First-principles data

According to HSE06@PBE, Na3LiS4(11-20) (P-6m2) (4.3 Å thick) has a theoretical smallest direct gap of 2.785 eV.
At the DFT (PBE) level, MnCoPtNi(110) (Pmm2) (6.4 Å thick) shows a magnetic moment of 1.65 μB/atom.